Compound	System	Functional	Remark	Result
Ga on Si's site near the interface of pseudomorphic Si0.75Ge0.25 on Si(001)	2.0 Å deep on the Si side of interface 1, 4 Si bonds at the site	DFT-HSE06	one site in one model	net spin moment (charge state -1) 0.00 μB; length of the Ga atom's shortest bond, to Si (charge state -1) 2.384 Å; intrinsic atomic orbital (IAO) charge of the Ga atom (charge state -1) -0.26 e
O vacancy near the interface of a nitrided SiO2 film on Si(001)	within a-SiO2, 2.7 Å beyond interface 1, first shell of 2 Si	DFT-HSE06	one site in one model	net spin moment (charge state +2) 0.00 μB; shortest distance across the vacancy, Si-Si (charge state +2) 3.73 Å
B replacing the dangling-bond Si (backed by two Si and one O) near Al2O3 on Si(001)	0.6 Å beneath the top (001) surface of Si in contact with Al2O3, interface 1	DFT-HSE06	one site in one model	net spin moment (charge state 0) 0.00 μB; length of the B atom's shortest bond, to O (charge state 0) 1.355 Å; intrinsic atomic orbital (IAO) charge of the B atom (charge state 0) 0.04 e
O vacancy with 2 neighboring O replaced by 2 N, near the a-HfO2/a-In2O3 interface	distance from interface 1 into the amorphous In2O3: 6.5 Å	DFT-HSE06	one site in one model; involves a charge at which two N have bonded as N2 or its anion; the defect moves or rebonds away from this site	net spin moment (charge state +4) 0.00 μB
As dangling bond with one As, one Ga and one In back-bond, its As atom replaced by O, near the interface of Al2O3 on As-terminated In0.5Ga0.5As(001)	bottom As-terminated (001) In0.5Ga0.5As/Al2O3 interface #2, site 1.3 Å into In0.5Ga0.5As	DFT-HSE06	one site in one model; the defect moves or rebonds away from this site	net spin moment (charge state -2) 0.00 μB; length of the O atom's shortest bond, to Ga (charge state -2) 1.764 Å; intrinsic atomic orbital (IAO) charge of the O atom (charge state -2) -0.82 e
In on Se's site in free-standing monolayer 1T-PtSe2	-	DFT-HSE06	such sites, shapes and spins missed their lab check	net spin moment (charge -1) 0.0 μB; distance from the In atom to its nearest neighbour, Pt (charge -1) 2.58 Å; Bader charge of the In atom (charge -1) 0.91 e; net spin moment (charge -2) 1 μB; distance from the In atom to its nearest neighbour, Pt (charge -2) 2.67 Å; Bader charge of the In atom (charge -2) 0.72 e
Ga dangling-bond site backed by three N and substituted with Ge, near the interface of SiO2 on the polar orientations of Al0.25Ga0.75N	interface 1: metal-face Al0.25Ga0.75N(0001)/SiO2, 0.6 Å into Al0.25Ga0.75N	DFT-HSE06	one site in one model	net spin moment (charge state -1) 1 μB; length of the Ge atom's shortest bond, to N (charge state -1) 2.020 Å; intrinsic atomic orbital (IAO) charge of the Ge atom (charge state -1) 0.66 e; largest Hirshfeld spin of one atom, on Ga (charge state -1) 0.52 μB
OH at an tellurium site in freestanding monolayer 2H-WTe2	-	DFT-HSE06	the same atoms are lower as another defect; the spin is unsure; such sites, shapes and spins missed their lab check	net spin moment (charge -1) 2 μB
an S vacancy near the interface of amorphous HfO2 on monolayer MoS2	1.5 Å into the monolayer MoS2 from interface 1, at a site bonded to 3 Mo	HSE06+D3(BJ)	one site in one model; a broken-symmetry spin state	net spin moment (charge state -1) 1 μB; shortest distance across the vacancy, Mo-Mo (charge state -1) 3.09 Å; largest Hirshfeld spin of one atom, on Mo (charge state -1) 0.64 μB
interstitial Si near the interface of Si4O5N2 on Si(001)	1.6 Å into Si, measured from interface 1, 5 Si bonds (q = +2), 4 Si bonds (q = -1)	DFT-HSE06	one site in one model; the defect moves or rebonds away from this site	net spin moment (charge state 0) 0.00 μB; length of the Si atom's shortest bond, to Si (charge state 0) 2.303 Å; intrinsic atomic orbital (IAO) charge of the Si atom (charge state 0) 0.09 e
In vacancy near the interface of Al2O3 on In-terminated InP(001)	0.2 Å deep in InP, measured from interface 1 (upper cation-terminated (001) face of InP against Al2O3), 3 O + 2 P neighbours	DFT-HSE06	one site in one model; the defect moves or rebonds away from this site	net spin moment (charge state +1) 0.00 μB; shortest distance across the vacancy, O-P (charge state +1) 1.55 Å
free-standing graphene with a Stone-Wales defect and one Se atom	at the saddle point for passage through the sheet	r2SCAN+rVV10	bonds of the sheet break open; the atom heals the defect	net spin moment 0.00 μB
O vacancy near the interface of a ZrO2 and SiO2 bilayer on Si(001), ZrO2 outermost	3.7 Å into amorphous ZrO2 from interface 3 (the second SiO2/ZrO2 interface), site bonded to 3 Zr	DFT-HSE06	one site in one model	net spin moment (charge state +1) 1 μB; shortest distance across the vacancy, Zr-Zr (charge state +1) 3.26 Å; largest Hirshfeld spin of one atom, on Zr (charge state +1) 0.44 μB
interstitial C near the SiO2/4H-SiC interfaces on both polar faces (model 3)	interface 1, 4H-SiC(0001) (Si face) against a-SiO2, site 4.9 Å into the SiO2, nearest neighbours 1 O + 1 Si for charge +2 and 1 O + 2 Si for charge -1	DFT-HSE06	one site in one model	net spin moment (charge state 0) 0.00 μB; length of the C atom's shortest bond, to O (charge state 0) 1.219 Å; intrinsic atomic orbital (IAO) charge of the C atom (charge state 0) -0.25 e
P replacing the dangling-bond Si (backed by two Si and one O) near HfSiO4 on Si(001)	0.7 Å beneath the top (001) surface of Si in contact with HfSiO4, interface 1	DFT-HSE06	one site in one model	net spin moment (charge state -2) 0.00 μB; length of the P atom's shortest bond, to Si (charge state -2) 2.200 Å; intrinsic atomic orbital (IAO) charge of the P atom (charge state -2) -0.48 e
single aluminum vacancy near the interface of fully strained Al0.5Ga0.5N on (0001)-oriented GaN	4.1 Å deep on the Al0.5Ga0.5N side of interface 1 with Ga-polar (0001) GaN, 4 N neighbours	DFT-HSE06	one site in one model	net spin moment (charge state -1) 2 μB; shortest distance across the vacancy, N-N (charge state -1) 3.43 Å; largest Hirshfeld spin of one atom, on N (charge state -1) 0.73 μB
near-interface V_O–N complex for SiO2 on Si0.75Ge0.25(001) pseudomorphically strained to Si	0.3 Å deep in Si0.75Ge0.25, measured from interface 1	DFT-HSE06	one site in one model	net spin moment (charge state 0) 1 μB; length of the N atom's shortest bond, to Si (charge state 0) 1.629 Å; intrinsic atomic orbital (IAO) charge of the N atom (charge state 0) -1.01 e; largest Hirshfeld spin of one atom, on N (charge state 0) 0.24 μB
O interstitial near the amorphous ZrO2/amorphous Al2O3 interface	in a-ZrO2, 4.4 Å from interface 2, nearest neighbours 2 O + 1 Zr (q = +2) and 3 Zr (q = -2)	DFT-HSE06	one site in one model	net spin moment (charge state +1) 1 μB; length of the O atom's shortest bond, to O (charge state +1) 1.297 Å; intrinsic atomic orbital (IAO) charge of the O atom (charge state +1) -0.22 e; largest Hirshfeld spin of one atom, on O (charge state +1) 0.51 μB
N-vacancy defect near the interface between Al2SiO5 and GaN(0001)	d = 0.8 Å from interface 2 into GaN, (000-1) N-face of GaN abutting Al2SiO5, NN: 3 Ga + 1 Si	DFT-HSE06	one site in one model	net spin moment (charge state -2) 1 μB; shortest distance across the vacancy, Si-Ga (charge state -2) 2.55 Å; largest Hirshfeld spin of one atom, on Ga (charge state -2) 0.17 μB
interstitial hydrogen within the layer of free-standing single-layer 1T-HfSe2	-	DFT-HSE06	the same atoms are lower as another defect; such sites, shapes and spins missed their lab check	net spin moment (charge -1) 0.0 μB; distance from the H atom to its nearest neighbour, Hf (charge -1) 2.06 Å; Bader charge of the H atom (charge -1) -0.53 e
one N atom on freestanding O-doped porous graphene (one C₆ ring removed, O substituting for the 6 rim atoms)	at the saddle point for passage through the sheet	r2SCAN+rVV10	bonds of the sheet break open; the spin state depends on the k-mesh	net spin moment 0.00 μB
interstitial H near the interface of amorphous Al2O3 on SnO(001)	5.3 Å into the SnO from interface 2, bonded to 1 O at charge +1, bonded to 2 Sn at charge -1	HSE06+D3(BJ)	one site in one model	net spin moment (charge state -1) 0.00 μB; length of the H atom's shortest bond, to Sn (charge state -1) 1.853 Å; intrinsic atomic orbital (IAO) charge of the H atom (charge state -1) -0.24 e
interstitial O near the interface of orthorhombic Hf0.5Zr0.5O2(100) on amorphous SiO2	0.2 Å into the orthorhombic Hf0.5Zr0.5O2 from interface 1, bonded to 1 Hf + 2 Zr at charge +1, bonded to 1 Hf + 2 Zr at charge -2	DFT-HSE06	one site in one model; the defect moves or rebonds away from this site	net spin moment (charge state 0) 0.00 μB; length of the O atom's shortest bond, to Hf (charge state 0) 2.121 Å; intrinsic atomic orbital (IAO) charge of the O atom (charge state 0) -0.82 e
an O vacancy with added 2 H near the interface of amorphous HfO2 on amorphous SiO2	0.8 Å into the amorphous SiO2 from interface 1	DFT-HSE06	one site in one model	net spin moment (charge state 0) 0.00 μB